First-principles data

We ran DFT (r2SCAN) on a Zn atom (with a share of the trapped electrons; neighbours O at 1.94, 2.07 and 2.16 Å; nearest metal Zn at 2.45 Å; 4.13 Å from the defect) at interstitial H (charge -1; as a hydroxyl; nearest metals Zn at 2.5 Å, Zn at 2.6 Å, Zn at 2.7 Å, Zn at 2.8 Å and Zn at 2.9 Å) in amorphous Ga-Zn-O with Ga:Zn = 1:5 (remark: a learned potential made the glass; metals trap two of the electrons, and in HSE06 such forms are almost never as stable as charge +1; includes a lasting rearrangement of the glass) and found that its excess s-electron population in the atomic sphere over that of the same atom in the absence of the defect is 0.07.